1. Ti$_{3}$WO$_{8}$ (space group No. 5), $\mathrm{N_{O}}$ (site 3 of 3), 1 in 24: r2SCAN+D3(BJ)-ATM density of states within about 0.4 eV of the Fermi level 0.397 states/eV per atom, spin polarisation near the Fermi level 51.81 %, net spin moment of the cell 3.738 μB, largest spin moment on one atom 0.340 μB
2. PtNi$_{5}$PdGe$_{4}$ (space group No. 156), $\mathrm{Al_{Ge}}$ (8-fold site), 1 in 12: HSE12s density of states within about 0.4 eV of the Fermi level 0.328 states/eV per atom
3. GaNiTlF$_{6}$(11-20) surface (space group No. 149), 10.4 Å film: r2SCAN+rVV10 calculated band gap 2.74 eV
4. ordered Ba$_{0.5}$Ca$_{0.5}$O (space group No. 62): rigid-ion Morse (force field) volume 17.6 Å³ per atom
5. Co$_{2}$Ir$_{2}$Ru(10-11) surface (space group No. 166), 9.1 Å film: PBEsol work function 5.03 eV
6. MnZnF4 (space group P21/c), (010) surface, 9.6 Å film: HSE06 (remark: not the ground state) surface energy 0.50 J/m²
7. ScZrN2 (space group P4/mmm), (110) surface, 9.0 Å film: r²SCAN surface energy 1.50 J/m²
8. InZnRbAs$_{2}$ (space group No. 12): optB88-vdW (remark: doubtful: it includes the strain energy of another functional's geometry) formation energy -0.34 eV per atom
9. Pd2PtGe2 (space group Cmc21): MS-B86bl calculated band gap 0.00 eV
10. InAgAu$_{2}$Y$_{3}$Mg$_{2}$ (space group No. 8), $\mathrm{Pt_{Au}}$, 1 in 6: WC density of states within about 0.4 eV of the Fermi level 0.674 states/eV per atom
11. VAgF$_{6}$ (space group No. 132), neutral $\mathrm{v_{F}}$ (site 2 of 2), 32-atom cell, from the pure elements: HSE06 (remark: doubtful: it includes the strain energy of another functional's geometry) formation energy 1.81 eV
12. Ag2CdSiSe2Te2 (space group C2): HSE06 (remark: doubtful: it includes the strain energy of another functional's geometry) formation energy -0.37 eV per atom
13. Sn$_{2}$Hg$_{3}$RbCsS$_{8}$ (space group No. 1): r2SCAN+D3(BJ)-ATM formation energy -0.71 eV per atom
14. IrSb (space group No. 194), $\mathrm{Ru_{Ir}}$, 1 in 24: rMS-RPBEl (remark: doubtful: it includes the strain energy of another functional's geometry) substitution energy 0.16 eV
15. Al$_{2}$MgBaSi(010) surface (space group No. 44), 9.2 Å film: HISS calculated band gap 0.00 eV
16. LiAlSe2 (space group Pna21), (010) surface, 4.1 Å film: revTPSS ionization potential 6.14 eV